First-principles data

1. (010)-oriented ordered PbS₀.₄Se₀.₆ surface in Immm, thickness t = 12.1 Å: r2SCAN+SOC surface energy 0.2 J/m²
2. ytterbium magnesium germanide YbMgGe in Pnma, (100) surface plane, thickness t = 10.8 Å: SevenNet-l3i5 (machine-learned potential) surface energy 0.7 J/m²
3. hafnium tantalum niobium nitride HfTa₂NbN₄ in P3m1, (112̄0) surface plane, thickness t = 4.5 Å: DFT (PBEsol) surface energy 2.7 J/m²
4. (010)-oriented Al₃NiRh₂Zr₂Hf surface in Amm2, thickness t = 12.1 Å: DFT (PBEsol) surface energy 2.2 J/m²
5. Mn-Pt-Cu compound MnPt₂Cu₆ in C2/m, (100) surface plane, thickness t = 10.5 Å: PET-OMat-S (machine-learned potential) (remark: not the ground state) surface energy 1.7 J/m²
6. Ag-Cu compound Ag₄Cu₅ in P1̄, (001) surface plane, thickness t = 5.8 Å: DFT (PBEsol) surface energy 1.3 J/m²
7. (110)-oriented L21 InAg₂Y surface, thickness t = 4.9 Å: MS-PBEl (remark: doubtful: it includes the strain energy of another functional's geometry) surface energy 1.0 J/m²
8. W-Ag compound W₅Ag in Cmmm, (010) surface plane, thickness t = 13.9 Å: mBEEF (remark: doubtful: it includes the strain energy of another functional's geometry) surface energy 4.3 J/m²
9. Zr-Rh-Zn compound Zr₅RhZn₄ in P4/mmm, (110) surface plane, thickness t = 9.4 Å: BEEF-vdW (remark: doubtful: it includes the strain energy of another functional's geometry) surface energy 1.7 J/m²
10. Pd-Ni-Au compound Pd₂NiAu in R3̄m, (101̄0) surface plane, thickness t = 7.9 Å: EAM (force field) surface energy 1.5 J/m²
11. lutetium niobium oxide LuNbO₄ in C2/m, (001) surface plane, thickness t = 6.7 Å: vdW-DF-cx (remark: doubtful: it includes the strain energy of another functional's geometry) surface energy 1.3 J/m²
12. BaSrO2 in P-6m2, (11-20) surface, 9.1 Å film: DFT (r2SCAN) surface energy 0.9 J/m²
13. cesium palladium hydride Cs₂PdH₄ in P4₂/mnm, (100) surface plane, thickness t = 6.1 Å: MACE-MPA-0 (machine-learned potential) surface energy 0.3 J/m²
14. (001)-oriented CuSr₂P₂O₈ surface in C2/m, thickness t = 18.8 Å: SevenNet-l3i5 (machine-learned potential) (remark: not the ground state) surface energy 0.4 J/m²
15. Ir-Ga-Al compound IrGaAl₄ in I4₁/amd, (010) surface plane, thickness t = 10.5 Å: PET-OMAD-S (machine-learned potential) surface energy 1.3 J/m²
16. hafnium rhodium sulfide Hf₃RhS₆ in R3̄, (112̄0) surface plane, thickness t = 6.1 Å: r2SCAN+SOC (remark: doubtful: it includes the strain energy of another functional's geometry) surface energy 0.7 J/m²
17. sodium lithium zinc selenide NaLiZnSe₂ in C2/m, (110) surface plane, thickness t = 11.4 Å: DFT (PBEsol) surface energy 0.5 J/m²
18. Pb3SeTe2 in P4/nmm, (110) surface, 9.6 Å film: SCAN+rVV10 (remark: doubtful: it includes the strain energy of another functional's geometry) surface energy 0.3 J/m²
19. Ni-In compound Ni₇In₃ in C2/m, (010) surface plane, thickness t = 3.8 Å: BLYP (remark: doubtful: it includes the strain energy of another functional's geometry) surface energy 0.9 J/m²
20. Cu-Al compound Cu₅Al₄ in I4/mmm, (110) surface plane, thickness t = 16.7 Å: HISS (remark: doubtful: it includes the strain energy of another functional's geometry) surface energy 1.5 J/m²
21. InAl4PSb4 in I-4, (100) surface, 9.6 Å film: DFT (r2SCAN) surface energy 1.0 J/m²
22. zirconium palladium selenide Zr₆PdSe₂ in P6̄2m, (101̄0) surface plane, thickness t = 12.9 Å: HISS (remark: doubtful: it includes the strain energy of another functional's geometry) surface energy 1.4 J/m²
23. (001)-oriented scheelite-type TcCsO₄ surface in I4₁/a, thickness t = 13.9 Å: AM05 (remark: doubtful: it includes the strain energy of another functional's geometry) surface energy 0.1 J/m²
24. (001)-oriented RuSeTe surface in P2₁3, thickness t = 6.2 Å: PET-MAD-S 1.6 (machine-learned potential) surface energy 0.9 J/m²
25. lanthanum platinum germanide LaPt₂Ge in Pnma, (100) surface plane, thickness t = 7.6 Å: r2SCAN+SOC (remark: doubtful: it includes the strain energy of another functional's geometry) surface energy 1.4 J/m²
26. (100)-oriented ZrHf₄C₂N₃ surface in C2/m, thickness t = 4.7 Å: hybrid DFT (HSE06) (remark: doubtful: it includes the strain energy of another functional's geometry) surface energy 3.1 J/m²
27. CoGaGe in P4/nmm, (100) surface, 9.8 Å film: DFT (PBEsol) surface energy 1.3 J/m²
28. Mg-La-Ag-In compound MgLaAgIn in F4̄3m, (110) surface plane, thickness t = 7.7 Å: DFT (PBEsol) surface energy 0.9 J/m²
29. Pd-Ni-Cu compound PdNi₄Cu₄ in I4/mmm, (001) surface plane, thickness t = 7.1 Å: hybrid DFT (HSE06) (remark: doubtful: it includes the strain energy of another functional's geometry) surface energy 1.1 J/m²
30. Ce-Ir-Sn compound CeIr₂Sn₂ in P4/nmm, (100) surface plane, thickness t = 4.4 Å: PET-OMat-S (machine-learned potential) surface energy 0.5 J/m²
31. Sc8Hf2Zr in P-1, (100) surface, 15.8 Å film: PET-OMat-S (machine-learned potential) surface energy 1.1 J/m²
32. Pt-Au compound Pt₂Au in I4/mmm, (110) surface plane, thickness t = 5.9 Å: optB88-vdW (remark: doubtful: it includes the strain energy of another functional's geometry) surface energy 1.8 J/m²